First-principles data

GGA-PBEsol predicts that a Sn atom occupying a Mo lattice site (site 1 of 2) in beta′-MoO$_{3}$ (on 1 of 8 sublattice sites) has a substitution energy of 5.67 eV.
PET-OMat-S (machine-learned potential) gives a Mg atom occupying a Ga lattice site (next to 3 As and 1 P) in Ga$_{2}$AlPAs$_{2}$ (C2, No. 5) (on 1 of 12 sublattice sites) a substitution energy of 0.20 eV.
PET-OMat-S (machine-learned potential) predicts that a Mg atom occupying a Ca lattice site (site 1 of 2) in NaCa$_{2}$AgBr$_{6}$ (R3, No. 146) (on 1 of 6 sublattice sites) has a substitution energy of 1.87 eV.
r2SCAN+rVV10 predicts that Mo substituting for Ga in wurtzite GaN (P63mc) (1 in 18) has a substitution energy of 3.86 eV.
HSE06 hybrid DFT predicts that Sc substituting for Ta in TaCr2 (Fd-3m) (1 in 8) has a substitution energy of 0.55 eV.
r2SCAN meta-GGA predicts that a Cl atom occupying a S lattice site (site 5 of 7) in ordered Cd$_{0.625}$Zn$_{0.375}$S$_{0.875}$Se$_{0.125}$ (P3m1, No. 156) (on 1 of 21 sublattice sites) has a substitution energy of 1.13 eV.
TM predicts that H substituting for O in Zn2SiO4 (I-42d) (1 in 16) (remark: doubtful: it includes the strain energy of another functional's geometry) has a substitution energy of 5.56 eV.
r2SCAN-L gives Cd substituting for In in Cu2InAlSe4 (I-42m) (1 in 4) (remark: doubtful: it includes the strain energy of another functional's geometry) a substitution energy of 0.22 eV.
GGA-PBEsol gives an Ag atom occupying an Au lattice site in YPtAuIn (F$\bar{4}$3m, No. 216) (on 1 of 8 sublattice sites) a substitution energy of 0.49 eV.
r2SCAN+D3(BJ) gives a S atom occupying a N lattice site (site 4 of 4) in ordered Ga$_{0.75}$Al$_{0.25}$N (R3m, No. 160) (on 1 of 16 sublattice sites) a substitution energy of 2.91 eV.
GGA-PBEsol gives a Cd atom occupying a Ga lattice site (12-fold site) in CaPtGa$_{5}$ (P4/mmm, No. 123) (on 1 of 20 sublattice sites) a substitution energy of 0.15 eV.
MACE-MPA-0 (machine-learned potential) gives Na substituting for K (site 4 of 4) in K4SnO4 (P-1) (1 in 16) a substitution energy of 0.19 eV.
GGA-PBEsol predicts that C substituting for N in RaHN (I4mm) (1 in 8) (remark: doubtful: the cell isn't fully relaxed) has a substitution energy of 3.47 eV.
mBEEF predicts that a Hf atom occupying an Y lattice site (site 1 of 2) in hexagonal YGaO$_{3}$ (P6$_{3}$cm, No. 185) (on 1 of 6 sublattice sites) (remark: doubtful: it includes the strain energy of another functional's geometry) has a substitution energy of 1.65 eV.
PET-OMat-S (machine-learned potential) predicts that Sn substituting for Ga (4-fold site) in Y2AgCu4Ga3 (C222) (1 in 9) has a substitution energy of -0.08 eV.
r2SCAN meta-GGA gives a Bi atom occupying a Mo lattice site (site 2 of 2) in Zn$_{3}$Mo$_{2}$O$_{9}$ (P2$_{1}$/m, No. 11) (on 1 of 4 sublattice sites) a substitution energy of 7.95 eV.
DFT-LDA gives a Pb atom occupying an Al lattice site (site 2 of 3) in ordered Ga$_{0.5}$Al$_{0.5}$P (C2, No. 5) (on 1 of 9 sublattice sites) (remark: doubtful: it includes the strain energy of another functional's geometry) a substitution energy of 2.62 eV.
r2SCAN+rVV10 gives a Cr atom occupying an Al lattice site in Al$_{6}$Ge$_{5}$ (R$\bar{3}$c, No. 167) (on 1 of 24 sublattice sites) (remark: doubtful: it includes the strain energy of another functional's geometry) a substitution energy of 1.03 eV.
HSE06 hybrid DFT predicts that a Hg atom occupying an In lattice site (site 2 of 2) in Rb$_{4}$In$_{2}$S$_{5}$ (P$\bar{1}$, No. 2) (on 1 of 8 sublattice sites) (remark: doubtful: it includes the strain energy of another functional's geometry) has a substitution energy of 2.87 eV.
HSE06 hybrid DFT gives Co substituting for Pt (next to 4 Cu and 8 Pt) in WPt6Cu (P4/mmm) (1 in 24) a substitution energy of -0.64 eV.
HSE06 hybrid DFT predicts that an Ag atom occupying a Nb lattice site (12-fold site) in Nb$_{3}$B$_{4}$ (C2/m, No. 12) (on 1 of 15 sublattice sites) has a substitution energy of 5.28 eV.
SevenNet-l3i5 (machine-learned potential) gives a Ge atom occupying a Ga lattice site in NbAgGa$_{2}$ (P4/mmm, No. 123) (on 1 of 16 sublattice sites) a substitution energy of 0.16 eV.
r2SCAN meta-GGA gives a Li atom occupying an Au lattice site (site 1 of 3) in Ba$_{2}$Au$_{4}$Sn$_{3}$Sb (C222, No. 21) (on 1 of 12 sublattice sites) a substitution energy of -0.10 eV.
r2SCAN meta-GGA gives a Cd atom occupying a Ga lattice site in Sc$_{2}$Ni$_{4}$GaGe$_{3}$ (P$\bar{4}$m2, No. 115) (on 1 of 4 sublattice sites) a substitution energy of 1.48 eV.
r2SCAN+D3(BJ)-ATM predicts that a Te atom occupying an As lattice site (site 2 of 2) in In$_{7}$P$_{3}$As$_{4}$ (R3, No. 146) (on 1 of 8 sublattice sites) (remark: doubtful: it includes the strain energy of another functional's geometry) has a substitution energy of 0.48 eV.
HSE06 hybrid DFT gives a Zn atom occupying a Ta lattice site in alpha-Ta$_{2}$C (on 1 of 18 sublattice sites) (remark: doubtful: it includes the strain energy of another functional's geometry) a substitution energy of 3.36 eV.
OFR2 predicts that V substituting for Ti in Ti3AlC (Pm-3m) (1 in 24) (remark: doubtful: it includes the strain energy of another functional's geometry) has a substitution energy of 0.74 eV.
GGA-PBEsol gives Sr substituting for Y in YSc2In3N6 (P4/mmm) (1 in 4) a substitution energy of 4.27 eV.
MACE-MPA-0+D3(BJ) (machine-learned potential) gives a Zn atom occupying a Sc lattice site in wolframite-type ScTaO$_{4}$ (P2/c, No. 13) (on 1 of 4 sublattice sites) a substitution energy of 6.84 eV.
DFT-LDA gives a Pb atom occupying a Sn lattice site in Ag$_{2}$HgSnSTe$_{3}$ (Cm, No. 8) (on 1 of 4 sublattice sites) (remark: doubtful: it includes the strain energy of another functional's geometry) a substitution energy of 0.40 eV.
DFT-LDA predicts that a Zr atom occupying a vanadium lattice site in VSi$_{2}$ (P3$_{2}$12, No. 153) (on 1 of 9 sublattice sites) (remark: doubtful: it includes the strain energy of another functional's geometry) has a substitution energy of 0.55 eV.
MACE-MPA-0 (machine-learned potential) gives a Ta atom occupying a Hf lattice site in Hf$_{2}$Co$_{3}$NiSi$_{4}$ (P$\bar{4}$m2, No. 115) (on 1 of 8 sublattice sites) a substitution energy of 1.39 eV.